Calculated properties

We ran DFT-PBEsol on ordered Sc2Hf0.5Zr0.5SiO7 (Cm) and found that its electron effective mass m* is 2.18 m0.
When ordered InGa0.5Al0.5O3 (Cm) is calculated with DFT (LDA) (remark: doubtful), the hole conductivity effective mass (directional harmonic mean) is 2.012 m0.
When PtNiGeSi (Pmc21) is calculated with DFT-PBE, the cell volume per atom is 14.6 Å^3/atom.
We ran hybrid DFT (HSE06) on zinc-blende ZnS (F-43m) and found that its computed energy band gap is 3.16 eV. Experiment gives ZnS (F-43m) a band gap of 3.68 eV (cubic, 298 K).